When the reaction AlH2(EtCp)* → AlH(EtCp)* + H* on Al-terminated RuAl(100) is calculated with optB88-vdW//rev-vdW-DF2 (remark: this method puts whole depositions too far uphill), the reaction energy for separately adsorbed reactants and products is 0.74 eV.

When the reaction RuCpEt(CO)2 → Ru(C5H5)Et(CO)* + CO (RuCpEt(CO)2 = dicarbonyl(cyclopentadienyl)(ethyl)ruthenium) at a full inhibitor layer of acetic acid (bound by AcOH + NH2* → C2H3O2* + NH3; 4.3 per nm²) on a-Si3N4 with 4.3 NH2/nm² and 4.3 NH/nm² (1.16 nm² surface unit cell) is calculated with rev-vdW-DF2//r²SCAN+rVV10 (remark: not checked against measurements; its edge-sharing tetrahedra may be unusually reactive; one patch of a glass that a learned potential made; the slab has a lower form), the ΔE_rxn (separated reactants → adsorbed products) is 2.41 eV and the reaction energy from the separated reactants to the separated products is 2.44 eV.

When the reaction Si2H6* → SiH3SiH2* + H* on Ru(0001) precovered with 11.8 O per nm² (1.02 nm² cell) is calculated with r²SCAN+rVV10//rev-vdW-DF2 (remark: not checked against measurements; it may split as it lands), the reaction energy for separately adsorbed reactants and products is -0.86 eV.

We ran RPBE//rev-vdW-DF2 on AlBrCl* → AlBr* + Cl* on Al/Sc-terminated Al3Sc(111) (remark: this method puts whole depositions too far uphill) and found that its reaction energy for separately adsorbed reactants and products is -0.09 eV.

We ran rev-vdW-DF2 on the reaction Ti(N(CH3)2)Cp(NH)* → Ti(HN(CH3)2)CpN* on N/Ti-terminated TiN(100) (remark: this method puts whole depositions too far uphill) and found that its reaction energy for separately adsorbed reactants and products is 1.60 eV.

When the reaction SiF(CH3)3* → Si(CH3)3* + F* on Mo(110) is calculated with r²SCAN+rVV10//rev-vdW-DF2 (remark: not checked against measurements), the reaction energy for separately adsorbed reactants and products is -0.68 eV.

We ran HSE06-D3(BJ)//r²SCAN+rVV10 on the reaction O-[C4H12NSi]* + AlMe3 → O-AlMe2* + [C4H12NSi]Me (AlMe3 = trimethylaluminium) at a full inhibitor layer of bis(dimethylamino)dimethylsilane (bound by SiMe2(NMe2)2 + H* → SiC4H12N* + C2H7N; 2.1 per nm²) on OH-terminated amorphous SiO2 (4.1 OH nm⁻²) (1.45 nm² surface unit cell) (remark: not checked against measurements; one patch of a glass that a learned potential made; other bonds change too; the slab has a lower form) and found that its reaction energy from the separated reactants to the separated products is -0.94 eV.

We ran optB88-vdW//rev-vdW-DF2 on dissociation of adsorbed CH2CCH into adsorbed CHCCH and an adsorbed H atom on Si-terminated IrSi(011) (axes b < a < c) (remark: not checked against measurements) and found that its reaction energy for separately adsorbed reactants and products is 0.28 eV.

We ran optB88-vdW//r²SCAN+rVV10 on the reaction [C3H7O]* + Hf(NMe2)4 → NMe2* + [C3H7O]Hf(NMe2)3 (Hf(NMe2)4 = tetrakis(dimethylamido)hafnium) at a full inhibitor layer of isopropanol (bound by iPrOH → C3H7O* + ½ H2; 4.0 per nm²), less one molecule per cell, on clean W(110) (1.48 nm² surface unit cell) (remark: not checked against measurements) and found that its ΔE_rxn (separated reactants → adsorbed products) is -0.80 eV and its reaction energy from the separated reactants to the separated products is -0.11 eV.

When the reaction C2H5* → H* + C2H4(g) (β-hydride elimination; the group's β H atom goes to a surface Ga atom that is two bonds from its site) at two neighbouring top atoms (Ga-C2H5 and Ga-H) on otherwise hydrogen-covered GaN(0001) surface (H on 3 of every 4 surface atoms, 1.05 nm² slab cell) is calculated with rev-vdW-DF2//r²SCAN+rVV10 (remark: not checked against measurements), the reaction energy with products at infinite separation is 1.55 eV, the E_rxn, adsorbed final state, no desorption is 0.89 eV and the E_des (product) is 0.67 eV.

We ran r²SCAN+rVV10//rev-vdW-DF2 on CH3CH(CH3)NCHCH3(a) → CH3CH(CH3)NCCH3(a) + H(a) on the Si-terminated (111) face of CoSi2 (remark: not checked against measurements) and found that its reaction energy for separately adsorbed reactants and products is -0.58 eV.

We ran r²SCAN+rVV10//rev-vdW-DF2 on the reaction Al(CH3CH(CH2)CH3)* + H* → Al* + CH3CH(CH3)CH3* on Al-terminated Al3Ta(110) (remark: this method puts whole depositions too far uphill) and found that its reaction energy for separately adsorbed reactants and products is -0.60 eV.

When decomposition of adsorbed CHOH to adsorbed CH and adsorbed OH on Ni/Si-terminated NiSi(111) is calculated with optB88-vdW//rev-vdW-DF2 (remark: not checked against measurements), the reaction energy for separately adsorbed reactants and products is -1.70 eV.

When the reaction Ni(tmeda)Cl2* + Al* → Ni(tmeda)Cl* + AlCl* on Al/Ni-terminated NiAl(110) (tmeda: tetramethylethylenediamine) is calculated with RPBE//rev-vdW-DF2 (remark: this method puts whole depositions too far uphill), the reaction energy for separately adsorbed reactants and products is -1.99 eV.

When the decomposition Al(C2H5)Br* → Al(C2H5)* + Br* over Al-terminated γ-TiAl(110) is calculated with optB88-vdW//rev-vdW-DF2 (remark: this method puts whole depositions too far uphill), the reaction energy for separately adsorbed reactants and products is 0.10 eV.

We ran PBE0-D3(BJ) on r²SCAN+rVV10 geometries on the reaction Si-CH3 + H2 → Si-H + CH4 of one molecule with one Si-CH3 bond in amorphous porous organosilicate (SiCOH) with a 2:3 molar ratio of methyl groups to silicon (Si27C18O45H54 structural model) (representative scissile bond of 1.84 Å, attacked Si center bearing 3 O and 1 C, departing C bearing 3 H and 1 Si, angled 111°, 111° and 111° from that bond) (remark: the same calculation in r2SCAN+rVV10 missed its lab check on reaction energies; the glass is a bond-switching model) and found that its E_products − E_reactants (free molecule and empty glass as reactants, byproduct removed to the gas phase) is -0.02 eV.

We ran rev-vdW-DF2//r²SCAN+rVV10 on the reaction [C4H10O3P]* + Ru(tmm)(CO)3 → [C4H10O3P]Ru(tmm)(CO)2* + CO (Ru(tmm)(CO)3 = tricarbonyl(trimethylenemethane)ruthenium) at a full inhibitor layer of butylphosphonic acid (bound by BuPO3H2 + OH* → PC4H10O3* + H2O; 3.3 per nm²), less one molecule per cell, on OH-terminated amorphous HfO2 (6.7 OH nm⁻²) (1.19 nm² surface unit cell) (remark: not checked against measurements; one patch of a glass that a learned potential made; the separated products may be too high) and found that its reaction energy from the separated reactants to the separated products is 0.89 eV.

When the reaction AlH2(Me-amd)* → AlH(Me-amd)* + H* on Al/Co-terminated CoAl(110) (Me-amd: N,N'-dimethylacetamidinate) is calculated with r²SCAN+rVV10//rev-vdW-DF2 (remark: this method puts whole depositions too far uphill; the slab's lower magnetic state isn't used), the reaction energy for separately adsorbed reactants and products is -0.08 eV.

We ran r²SCAN+rVV10//rev-vdW-DF2 on the reaction Ta((CH3)3CNH)N* → Ta((CH3)3CN)N* + H* on N-terminated ε-TaN(10-11) (remark: this method puts whole depositions too far uphill) and found that its reaction energy for separately adsorbed reactants and products is -0.79 eV.

We ran rev-vdW-DF2//r²SCAN+rVV10 on the reaction [C4H9S]* + Ru(tmm)(CO)3 → [C4H9S]Ru(tmm)(CO)2* + CO (Ru(tmm)(CO)3 = tricarbonyl(trimethylenemethane)ruthenium) at a full inhibitor layer of butanethiol (bound by BuSH → C4H9S* + ½ H2; 6.1 per nm²), less one molecule per cell, on clean Cu(111) (1.48 nm² surface unit cell) (remark: not checked against measurements) and found that its ΔE_rxn (separated reactants → adsorbed products) is 1.71 eV and its reaction energy from the separated reactants to the separated products is 2.13 eV.

We ran r²SCAN+rVV10//rev-vdW-DF2 on dissociation of adsorbed Ir(PF3) into Ir* and PF3* on Ir(111) (remark: this method puts whole depositions too far uphill) and found that its reaction energy for separately adsorbed reactants and products is -0.12 eV.

We ran HSE06-D3(BJ)//r²SCAN+rVV10 on the etch step *Al + *OH + HCl(g) → *Al-Cl + H2O(g) (HCl turning OH into H2O) on amorphous Al2O3 (7.2 OH/nm²) (surface unit cell of 1.11 nm²) (remark: not checked against measurements; one patch of a glass that a learned potential made; the surface is metastable, as it has a lower form) and found that its reaction energy from the separated reactants to the separated products is -0.54 eV, its ΔE_rxn (separated reactants → adsorbed products, before desorption) is -0.81 eV and its reaction energy of the product desorption step is 0.28 eV.

We ran RPBE//rev-vdW-DF2 on the reaction AlH(CH3)2* + IrCl(CO)3* → AlH(CH3)2Cl* + Ir(CO)3* on Al/Ir-terminated IrAl(110) (remark: this method puts whole depositions too far uphill; a bond is so stretched that an adsorbate may be little more than its pieces) and found that its reaction energy for separately adsorbed reactants and products is -0.91 eV.

When the reaction MoO2Cl2 → MoO2Cl2(Cl)* (in which the surface's Si-Cl bond parts, with what it took from the surface in brackets) on Si(100)-(2×1):Cl with one Cl per dimer atom (1.18 nm² surface unit cell) is calculated with optB88-vdW//r²SCAN+rVV10 (remark: not checked against measurements), the ΔE_rxn (separated reactants → adsorbed products) is -0.54 eV.

When the reaction Ti(N(CH3)2)2Cl* → Ti(N(CH3)2)2* + Cl* on Si-terminated C49-TiSi2(021) (axes a < c < b) is calculated with rev-vdW-DF2 (remark: this method puts whole depositions too far uphill), the reaction energy for separately adsorbed reactants and products is -0.03 eV.

When H loss from cyclo[CH2CH2CH2CHCH]* to the surface, giving cyclo[CH2CH2CHCHCH]* + H*, on Ni(111) is calculated with optB88-vdW//rev-vdW-DF2 (remark: not checked against measurements), the reaction energy for separately adsorbed reactants and products is -0.13 eV.

We ran rev-vdW-DF2 on r²SCAN+rVV10 geometries on the reaction Si-Si + H2 → Si-H + H-Si of one molecule with one Si-Si bond in amorphous hydrogenated silicon carbide (a-SiC:H) containing 42 at.% hydrogen (Si40C44H60 model) (at one 2.29 Å bond picked for a low transition state, with the attacked Si bonded to 2 C and 2 Si, and the leaving Si to 1 H, 2 C and 1 Si at angles of 94°, 107° and 116° to the bond) (remark: the same calculation in r2SCAN+rVV10 missed its lab check on reaction energies; the glass is a bond-switching model; other bonds change too) and found that its reaction energy relative to the gas-phase molecule and the pristine glass (negative = exothermic) is 0.20 eV.

When the reaction NH3* + I* → NH2* + HI* on Si-terminated TiSi(210) (axes b < c < a) is calculated with rev-vdW-DF2 (remark: not checked against measurements), the reaction energy for separately adsorbed reactants and products is 1.39 eV.

We ran rev-vdW-DF2 on COOH(ads) → CO(ads) + OH(ads) on Co(0001) (remark: not checked against measurements) and found that its reaction energy for separately adsorbed reactants and products is -1.04 eV.

We ran r²SCAN+rVV10 on the reaction O-H* + RuO4 → O-RuO3(OH)* on disordered RuO2 layer on Ru(0001), with 3.8 OH per nm² (a model of ruthenium's native oxide) (1.57 nm² surface unit cell) (remark: not checked against measurements; its electronic state is in doubt; one patch of a glass that a learned potential made; other bonds change too) and found that its reaction energy with the products still adsorbed and the surface annealed, referenced to the separated reactants is -3.05 eV.

When the reaction Si-N + HF → Si-F + H-N of one molecule with one Si-N bond in SiN:H (Si-rich, amorphous, H content 13 at.%, model Si52N56H16) (minimum encountered when sampling such bonds) is calculated with r²SCAN+rVV10 (remark: this method missed its lab check on reaction energies; the glass is a bond-switching model), the reaction energy relative to the gas-phase molecule and the pristine glass (negative = exothermic) is -1.91 eV.

When the etch step (*Si)2(*SiF)GeF + F(g) → (*Si)2GeF2 + *SiF• (F• breaking the Ge-Si dimer bond, from the Ge side) on Si0.5Ge0.5(100)-(2×1), with one F on each dimer atom (starting geometry around one Ge atom: Ge-F bond of 1.74 Å, Ge-Si bonds of 2.40, 2.41 and 2.46 Å, in a cell of 1.22 nm²) is calculated with r²SCAN+rVV10 (remark: not checked against measurements; one random arrangement of the alloy), the reaction energy from the separated reactants to the product is -3.21 eV.